Compound, Case, Theory, Remark, Initial-state ΔBE(In 1s) vs. the In mean in the defect-free film [eV], "In 1s BE shift (initial state only, same atom, defective minus pristine) [eV]"
low-density a-InGaZnO4 (ρ = 5.24 g/cm³), "In atom (bonded to 6 O; 3.58 Å from the defect) at an O vacancy holding one H (charge -1; as H on metal; the missing O was bonded to 1 In, 1 Ga and 1 Zn; nearest metals Ga at 1.7 Å, Zn at 1.9 Å, Zn at 2.9 Å, In at 3.2 Å and In at 3.6 Å)", r²SCAN, "not checked against measurements; a learned potential made the glass; it may ionize in a larger cell; metals trap two of the electrons, and in HSE06 such forms are almost never as stable as charge +1; without the cell's charged background, about 0.2 eV higher per unit of positive charge; with the core hole its sign may differ", -0.23, 0.00
amorphous In-Ga oxide (In:Ga = 3:1), "In atom (bonded to 6 O; 3.73 Å from the defect) at an O vacancy (charge 0; the missing O was bonded to 3 In; nearest metals In at 1.7 Å, In at 2.0 Å, In at 2.1 Å, In at 3.7 Å and In at 3.7 Å)", r²SCAN, not checked against measurements; a learned potential made the glass; the structure isn't a minimum in HSE06; it may ionize in a larger cell; with the core hole its sign may differ, 0.00, 0.13
amorphous In-Ga-Zn oxide (In:Ga:Zn = 10:1:1), "In atom (bonded to 5 O; 3.21 Å from the defect) at interstitial H (charge +1; as a hydroxyl; nearest metals In at 2.6 Å, In at 2.7 Å, In at 2.8 Å, Ga at 3.0 Å and In at 3.2 Å)", r²SCAN, "not checked against measurements; a learned potential made the glass; without the cell's charged background, about 0.2 eV higher per unit of positive charge; with the core hole its sign may differ", -0.01, 0.13
amorphous oxide with a metal composition of In:Ga:Zn = 2:1:1, "In atom (with a share of the trapped electrons; neighbours O at 2.10, 2.11, 2.13 and 2.54 Å; nearest metal In at 2.98 Å; 1.7 Å from the defect) at an O vacancy (charge 0; the missing O was bonded to 4 In; nearest metals In at 1.7 Å, In at 1.9 Å, In at 2.4 Å, In at 2.7 Å and In at 3.6 Å)", r²SCAN, not checked against measurements; a learned potential made the glass; with the core hole its sign may differ, 0.22, 0.36
amorphous oxide with a metal composition of In:Ga:Zn = 4:2:3, "In atom (bonded to 4 O; to 5 O without the defect; 2.32 Å from the defect) at an O vacancy (charge 0; the missing O was bonded to 1 In, 1 Ga and 1 Zn; nearest metals Ga at 1.6 Å, Zn at 1.7 Å, In at 2.3 Å, In at 3.0 Å and Zn at 3.1 Å)", r²SCAN, not checked against measurements; a learned potential made the glass; with the core hole its sign may differ, 0.69, 0.46
amorphous In2O3, "In atom (bonded to 5 O; 3.64 Å from the defect) at interstitial H (charge +1; as a hydroxyl; nearest metals In at 2.9 Å, In at 2.9 Å, In at 2.9 Å, In at 3.1 Å and In at 3.1 Å)", r²SCAN, "not checked against measurements; a learned potential made the glass; without the cell's charged background, about 0.2 eV higher per unit of positive charge; with the core hole its sign may differ", 0.09, -0.06
amorphous oxide with a metal composition of In:Ga:Zn = 3:1:1, "In atom (bonded to 5 O and 1 H; to 5 O without the defect; 1.79 Å from the defect) at interstitial H (charge -1; as H on metal; nearest metals Ga at 1.7 Å, In at 1.8 Å, Zn at 2.7 Å, In at 3.2 Å and In at 3.3 Å)", r²SCAN, "not checked against measurements; a learned potential made the glass; usually not the lowest form at this charge; without the cell's charged background, about 0.2 eV higher per unit of positive charge; with the core hole its sign may differ", 0.02, -0.41
amorphous In-Zn-O with In:Zn = 1:3, "In atom (bonded to 4 O and 1 H; to 5 O without the defect; 1.94 Å from the defect) at an O vacancy holding one H (charge -1; as H on metal; the missing O was bonded to 1 In and 3 Zn; nearest metals Zn at 1.9 Å, Zn at 2.0 Å, Zn at 2.1 Å, In at 2.1 Å and Zn at 3.0 Å)", r²SCAN, "not checked against measurements; a learned potential made the glass; it may ionize in a larger cell; metals trap two of the electrons, and in HSE06 such forms are almost never as stable as charge +1; without the cell's charged background, about 0.2 eV higher per unit of positive charge; with the core hole its sign may differ", 0.54, 0.44
amorphous oxide with a metal composition of In:Ga:Zn = 2:3:1, "In atom (bonded to 6 O; 3.40 Å from the defect) at an O vacancy (charge +2; the missing O was bonded to 1 In and 2 Ga; nearest metals In at 2.2 Å, Ga at 2.2 Å, Ga at 2.3 Å, In at 3.4 Å and Zn at 3.4 Å)", r²SCAN, "not checked against measurements; a learned potential made the glass; without the cell's charged background, about 0.2 eV higher per unit of positive charge; with the core hole its sign may differ", 0.04, -0.12
amorphous In-Zn oxide (In:Zn = 1:1), "In atom (bonded to 6 O; 3.51 Å from the defect) at interstitial H (charge -1; as a hydroxyl; nearest metals Zn at 2.0 Å, In at 2.4 Å, In at 2.7 Å, In at 2.7 Å and In at 3.0 Å)", r²SCAN, "not checked against measurements; a learned potential made the glass; metals trap two of the electrons, and in HSE06 such forms are almost never as stable as charge +1; without the cell's charged background, about 0.2 eV higher per unit of positive charge; with the core hole its sign may differ", 0.07, -0.05
amorphous oxide with a metal composition of In:Ga:Zn = 4:1:1, "In atom (bonded to 6 O; 3.23 Å from the defect) at an O vacancy holding one H (charge -1; as H on metal; the missing O was bonded to 4 In; nearest metals Ga at 1.7 Å, In at 1.7 Å, In at 1.8 Å, In at 3.2 Å and Zn at 3.6 Å)", r²SCAN, "not checked against measurements; a learned potential made the glass; it may ionize in a larger cell; metals trap two of the electrons, and in HSE06 such forms are almost never as stable as charge +1; without the cell's charged background, about 0.2 eV higher per unit of positive charge; with the core hole its sign may differ", -0.01, 0.03
amorphous oxide with a metal composition of In:Ga:Zn = 5:1:3, "In atom (bonded to 5 O; to 6 O without the defect; 3.76 Å from the defect) at an O vacancy (charge +2; the missing O was bonded to 1 Ga and 2 Zn; nearest metals Zn at 2.4 Å, Ga at 2.5 Å, Zn at 2.7 Å, Zn at 3.0 Å and Zn at 3.4 Å)", r²SCAN, "not checked against measurements; a learned potential made the glass; includes a lasting rearrangement of the glass; without the cell's charged background, about 0.2 eV higher per unit of positive charge; with the core hole its sign may differ", -0.13, -0.05
amorphous In-Zn-O with In:Zn = 5:1, "In atom (bonded to 6 O; 2.65 Å from the defect) at interstitial H (charge +1; as a hydroxyl; nearest metals In at 2.6 Å, In at 2.7 Å, In at 2.7 Å, In at 2.8 Å and In at 3.0 Å)", r²SCAN, "not checked against measurements; a learned potential made the glass; without the cell's charged background, about 0.2 eV higher per unit of positive charge; with the core hole its sign may differ", 0.33, 0.31
amorphous oxide with a metal composition of In:Ga:Zn = 1:2:1, "In atom (bonded to 6 O; 3.80 Å from the defect) at an O vacancy (charge +2; the missing O was bonded to 1 In, 2 Ga and 1 Zn; nearest metals Ga at 2.4 Å, Zn at 2.5 Å, In at 2.5 Å, Ga at 2.8 Å and Ga at 3.6 Å)", r²SCAN, "not checked against measurements; a learned potential made the glass; without the cell's charged background, about 0.2 eV higher per unit of positive charge; with the core hole its sign may differ", -0.74, -0.12